Task: estimate the r²SCAN result for MgAg2Ga6 (space group P6/mmm).
Answer: Ga–Ga nearest-neighbor distance 2.65 Å, Ag–Ag nearest-neighbor distance 2.88 Å and Mg–Mg nearest-neighbor distance 2.88 Å

Task: estimate the HSE06 result for Ba₂AgO (space group P2₁/c, #14).
Answer: calculated energy band gap 0.00 eV